Within DFT (PBEsol), a selenium dopant on an oxygen site (site 1 of 4) in HfVSi2O7 in No. 5 (site fraction 1/21) is found to have a calculated maximum gap around the Fermi energy of 0.761 eV and a calculated energy gap between occupied and unoccupied states of 0.761 eV. Within HSE06 hybrid DFT, a neutral missing indium atom in a sheet of InGa3Se4 (32 atoms/cell) (remark: doubtful) is found to have an electron affinity (EA) of 5.9 eV. Within mBEEF, Ti5Sn3 in No. 193 is found to have a D(E) averaged from about 0.4 eV below to about 0.4 eV above EF of 0.811 states/eV per atom. Within r2SCAN meta-GGA, ScBiSe in P4/nmm is found to have a D(E) averaged from about 0.4 eV below to about 0.4 eV above EF of 0.519 states/eV per atom. Within optB86b-vdW, the (010) surface of Al5P2As2Sb in Cm (8.0 Å film) (remark: doubtful: it includes the strain energy of another functional's geometry) is found to have a γ_surf of 0.9 J/m2. A neutral missing germanium atom (site 3 of 7) in SiGe in No. 1 (28-atom supercell, Si-rich conditions) was studied in MACE-MPA-0 (machine-learned potential), where its defect formation enthalpy ΔHf equals 2.6 eV. AuSnSb2 in I-42d was studied in r2SCAN+D3(BJ) (remark: doubtful: it includes the strain energy of another functional's geometry), where its E_form equals 0.0 eV/atom. Within DFT (PBEsol), the (101) face of ScCr2Ga4 in No. 139 (film thickness 3.9 Å) is found to have a magnetic moment per atom of 0.0 μB per atom. TlCdBr3 in No. 62 was studied in r2SCAN meta-GGA, where its E_form equals -1.2 eV/atom. Within MACE-MPA-0 (machine-learned potential), TiCoPt2Al2 in No. 6 is found to have a volume of 14 Å³ per atom. Ti4CuGaN2 in P-6m2 was studied in PET-OMat-S (machine-learned potential) (remark: without LO-TO splitting), where its highest-frequency Γ mode without LO–TO splitting equals 597 cm-1. Within DFT (PBEsol), the (110) face of Ag2PbBr4 in No. 12 (film thickness 8.5 Å) is found to have a γ_surf of 0.1 J/m2. The (010) face of SrSn2Te3 in No. 12 (film thickness 6.8 Å) was studied in r2SCAN+SOC, where its γ_surf equals 0.6 J/m2. A lutetium dopant on a scandium site in orthorhombic perovskite scandium aluminate (site fraction 1/8) was studied in DD-r2SCANH, where its calculated maximum gap around the Fermi energy equals 7.620 eV and its calculated energy gap between occupied and unoccupied states equals 7.620 eV. The (110) face of NbCo4Al5 in No. 123 (film thickness 4.0 Å) was studied in r2SCAN meta-GGA, where its γ_surf equals 2.3 J/m2. Within HSE06 hybrid DFT, the (010) face of InAl3P2As2 in No. 8 (film thickness 4.0 Å) is found to have a calculated band-gap energy of 2.7 eV. Within DFT (PBEsol), the (100) surface of W5Mo4 in C2/m (4.7 Å film) is found to have a workfunction of 4.4 eV. A hafnium dopant on a titanium site in Zr3Ti3GeSi2 in No. 157 (site fraction 1/9) was studied in HSE06 hybrid DFT, where its D(E) averaged from about 0.4 eV below to about 0.4 eV above EF equals 0.474 states/eV per atom. Within HSE06+D3(BJ), a neutral tellurium-on-selenium antisite defect (site 4 of 4) in Pt3TeSSe4 in No. 156 (36 atoms/cell) is found to have a D(E) averaged from about 0.4 eV below to about 0.4 eV above EF of 0.164 states/eV per atom. A neutral missing gold atom (12-fold site) in MgAu6 in No. 123 (28-atom supercell, Mg-rich conditions) was studied in MACE-MPA-0 (machine-learned potential), where its defect formation enthalpy ΔHf equals 0.2 eV. Within DFT-LDA, the (100) face of Mn2Zr2CGe2 in No. 139 (film thickness 9.5 Å) is found to have a magnetic moment per atom of 0.6 μB per atom. Within DFT (PBEsol), RbGeVCl6 in P312 (remark: doubtful: the gap is so narrow that the bands may be inverted) is found to have a me* of 4.08 m0. The (001) face of Cd4HgO5 in No. 87 (film thickness 9.4 Å) was studied in r2SCAN meta-GGA (remark: doubtful), where its workfunction equals 5.0 eV. Within PET-OMAD-S (machine-learned potential), Ir5In3 in Cmmm is found to have a bulk elastic modulus of 220 GPa. A (100) film of V2MoAu (~9 Å thick, indexed on the ordered crystal's axes, outermost Au replaced by Ag) was studied in DFT (PBEsol), where its avg. NN distance rNN equals 2.563 Å, its out-of-plane distance between the outermost atoms equals 8.186 Å and its first-neighbor distance from a substitutional site to the film's host atoms equals 2.748 Å. Within vdW-DF3-opt2, the (001) face of Al2GeO5 in No. 63 (film thickness 14.2 Å) (remark: doubtful: it includes the strain energy of another functional's geometry) is found to have a γ_surf of 1.7 J/m2. A bismuth dopant on a sulfur site (site 1 of 3) in BaCu3InS4 in No. 40 (site fraction 1/16) was studied in r2SCAN meta-GGA (remark: doubtful: the result may have an error that comes from the set-up or the analysis), where its average bond length at the dopant site (3 nearest neighbors) equals 2.648 Å. A tungsten dopant on a tantalum site in TaAs (tantalum arsenide) in No. 109 (site fraction 1/18) was studied in HSE06 hybrid DFT, where its calculated energy gap between occupied and unoccupied states equals 0.000 eV. Within r2SCAN meta-GGA, the (100) surface of WTaAs3 in C2/m (5.5 Å film) is found to have a γ_surf of 0.6 J/m2. Pd3RhNi in No. 8 was studied in DFT (PBEsol), where its volume equals 14 Å³ per atom. Ag substituting for Ge in GeBi2Te4 in R-3m (1 in 4) was studied in rVV10, where its substitution energy equals 0.5 eV. Within PET-OMat-S (machine-learned potential), Hf2Cu3Ga in No. 69 is found to have an E_form of -0.2 eV/atom.